Simulation summary

Hf1 N2 S1 Ti1 in I4mm, +1% equibiaxial strain in (001) by DFT (LDA) => frequency of the lowest Γ-point optical mode (negative values denote imaginary frequencies) 68.22 cm-1
Cu1 Pd3 in I4/mmm by DFT-HSE06 => frequency of the lowest Γ-point optical mode (negative values denote imaginary frequencies) 131.8 cm-1
ordered Cs0.5K1.5S in P-4m2 by DFT-PBEsol => Θ_D (elastic) 175.7 K
Au1 Ni1 Zr2 in P4mm by DFT-PBEsol => bulk modulus B 139 GPa
Ba1 In2 Se1 Te3 in C2 by DFT-HSE06 => highest Γ-point phonon frequency of the simulation cell 213.1 cm-1, mixing energy relative to BaIn2Te4 and BaIn2Se4 in the I422 structure 10.36 meV per atom
Al3 Co2 Sr1 in P6/mmm by AM05 => ΔE_f -0.23 eV atom⁻¹
quaternary Heusler MnCoNiSn, -0.5% equibiaxial strain in (001) by AM05 => volume per atom 13.1 Å³/atom
Al1 Mg6 Zn1 in Pm-3 by DFT-HSE06 (remark: without LO-TO splitting) => highest phonon wavenumber at q = 0 (without LO–TO splitting) 383 cm-1
MoAs2 in C2/m, +3% uniaxial strain along [001] by DFT-r2SCAN => maximum first-shell Mo–neighbour separation r_max 3.300 angstrom, average Poisson strain -0.754 %
Co2 Ga1 Ge1 Sr2 in P4mm by DFT-HSE06 => computed bandgap energy 0.00 eV
Cu5In in C2/m, +3% biaxial strain in the (001) plane, other dimensions held by DFT-PBEsol (remark: without LO-TO splitting) => highest phonon wavenumber at q = 0 (without LO–TO splitting) 216 cm-1
Ba4 O12 Pb1 Zr3 in Im-3m by DFT-PBEsol (remark: doubtful) => hole effective mass (harmonic mean over directions) 1.227 m_0